Simulation summary

With r2SCAN+SOC, we obtain for a neutral Pd monovacancy (13-fold site) in Y2Pd6B (P4/mmm) (36-atom cell, from the pure elements) (remark: doubtful: it includes the strain energy of another functional's geometry) an energy of formation of 1.97 eV.

Calculations on a neutral Cu-on-Ir antisite in Ba2IrCu (R3m) (28-atom cell, from the pure elements) with PET-OMat-S (machine-learned potential) yield an energy of formation of 0.17 eV.

With DFT (PBEsol), we obtain for a neutral Pb monovacancy (site 2 of 2) in Pb4GeTe5 (C2/m) (30-atom cell, from the pure elements) an energy of formation of 1.80 eV.

With DFT-LDA, we obtain for a neutral N interstitial in zinc-blende GaN (F-43m) (32-atom cell, Ga-rich) (remark: doubtful: it includes the strain energy of another functional's geometry) an energy of formation of 6.26 eV.

With MACE-MPA-0 (machine-learned potential), we obtain for the neutral O self-interstitial in SrScPO (Pmc2_1) (32-atom cell, from the pure elements) an energy of formation of -2.84 eV.

Calculations on the neutral Sn self-interstitial in Mg14NiSn (Amm2) (32-atom cell, from the pure elements) with rVV10 (remark: doubtful: it includes the strain energy of another functional's geometry) yield an energy of formation of 0.24 eV.

With r2SCAN+SOC, we obtain for a neutral Ti-on-Mo antisite defect in TiMoAlN (P-3m1) (32-atom cell, from the pure elements) an energy of formation of -2.50 eV.

With DFT (PBEsol), we obtain for a neutral Cu monovacancy (site 2 of 2) in SrNiCu2 (R3m) (32-atom cell, from the pure elements) an energy of formation of 0.93 eV.

Calculations on a neutral Si-on-Ni antisite defect (next to 8 Ni and 2 Si) in YNi11Si (C2/m) (26-atom cell, from the pure elements) with DFT (PBEsol) yield an energy of formation of -1.30 eV.

With HSE06 hybrid DFT, we obtain for a neutral Y-on-Ca antisite defect (8-fold site) in Ca3YPt4 (I4/mmm) (32-atom cell, from the pure elements) (remark: doubtful: it includes the strain energy of another functional's geometry) an energy of formation of -1.21 eV.

With DFT (PBEsol), we obtain for a neutral Au-on-In antisite defect in Au4Cu3In (C2/m) (32-atom cell, from the pure elements) (remark: doubtful: it relaxed to a cell whose proportions differ from the given one's by over 8%) an energy of formation of 0.42 eV.

Calculations on a neutral interstitial H atom in NpB2 (P6/mmm) (24-atom cell, B-rich) with MACE-MPA-0 (machine-learned potential) (remark: doubtful) yield an energy of formation of 0.28 eV.

With PET-MAD-S 1.6+D3(BJ) (machine-learned potential), we obtain for a neutral As monovacancy in Si3As4 (P-43m) (28-atom cell, As-rich) an energy of formation of 2.48 eV.

Calculations on a neutral Co-on-Ni antisite in MoCoNi2 (I4/mmm) (36-atom cell, from the pure elements) with MACE-MPA-0 (machine-learned potential) yield an energy of formation of 0.07 eV.

Calculations on a neutral interstitial O atom in SnPt3SSe7 (P3m1) (48-atom cell, from the pure elements) with DFT (PBEsol) (remark: doubtful: it includes the strain energy of another functional's geometry) yield an energy of formation of -0.31 eV.

Calculations on a neutral Al vacancy (site 5 of 5) in Al5As2Sb3 (Cm) (70-atom cell, from the pure elements) with DFT (PBEsol) yield an energy of formation of 2.78 eV.

Calculations on a neutral H interstitial in K2RuO2F4 (C2/m) (36-atom cell, from the pure elements) with SevenNet-l3i5 (machine-learned potential) yield an energy of formation of -1.70 eV.

Calculations on a neutral N vacancy (next to 3 Ga, 1 Sc and 2 Y) in YScGa2N4 (P2/m) (32-atom cell, from the pure elements) with r2SCAN meta-GGA (remark: doubtful) yield an energy of formation of 2.97 eV.

With MACE-MPA-0 (machine-learned potential), we obtain for a neutral Sn vacancy in Ca3AuSn3Ge2 (P31m) (27-atom cell, from the pure elements) an energy of formation of 0.46 eV.

Calculations on a neutral Se monovacancy (site 3 of 4) in HfSn4S6Se4 (P3m1) (45-atom cell, from the pure elements) with HSE06+D3(BJ) (remark: doubtful: it includes the strain energy of another functional's geometry) yield an energy of formation of 1.76 eV.

Calculations on a neutral Cr-on-Ga antisite defect in CrRh6Ga (P4/mmm) (32-atom cell, from the pure elements) with r2SCAN meta-GGA yield an energy of formation of 0.63 eV.

With PET-OMat-S+D3(BJ) (machine-learned potential), we obtain for a neutral P monovacancy in Ga3AlPSb3 (Pmm2) (32-atom cell, from the pure elements) an energy of formation of 2.90 eV.

With r2SCAN meta-GGA, we obtain for a neutral Tl-on-Te antisite defect in Tl5Te2Br (I4/mcm) (32-atom cell, from the pure elements) an energy of formation of 2.56 eV.

With r2SCAN+rVV10, we obtain for a neutral As-on-P antisite defect (next to 4 In) in In5GaP2As4 (P3m1) (36-atom cell, from the pure elements) an energy of formation of -0.01 eV.

Calculations on a neutral vanadium-on-Co antisite defect in V4Fe3Co (P4/mmm) (32-atom cell, from the pure elements) with DFT (PBEsol) yield an energy of formation of -0.35 eV.

Calculations on a neutral Ag-on-Ti antisite defect (next to 6 Ag and 8 Ti) in Ti3Ag4 (I4/mmm) (35-atom cell, Ag-rich) with PET-OMat-S (machine-learned potential) yield an energy of formation of 0.98 eV.

With rVV10, we obtain for a neutral S-on-Sn antisite defect (site 2 of 4) in Sn4S3Se2Te3 (P3m1) (36-atom cell, from the pure elements) an energy of formation of 1.13 eV.

Calculations on a neutral Zn-on-Mg antisite defect in MgZn2S3 (I-4m2) (30-atom cell, from the pure elements) with DFT-LDA (remark: doubtful: it includes the strain energy of another functional's geometry) yield an energy of formation of 1.43 eV.

Calculations on the neutral Ta self-interstitial in TaSnPt2Se8 (Pm) (24-atom cell, from the pure elements) with HSE06+D3(BJ) (remark: doubtful: it includes the strain energy of another functional's geometry) yield an energy of formation of 0.21 eV.

With TM, we obtain for a neutral P monovacancy in CaPt3P (I4mm) (25-atom cell, from the pure elements) (remark: doubtful: it includes the strain energy of another functional's geometry) an energy of formation of 2.83 eV.

With HSE06 hybrid DFT, we obtain for a neutral Co monovacancy in ScRhCoIn (F-43m) (32-atom cell, from the pure elements) (remark: doubtful: it includes the strain energy of another functional's geometry) an energy of formation of 0.21 eV.

Calculations on a neutral Y vacancy (site 1 of 2) in YAgAl (P-6m2) (36-atom cell, from the pure elements) with OFR2 (remark: doubtful: it includes the strain energy of another functional's geometry) yield an energy of formation of 3.01 eV.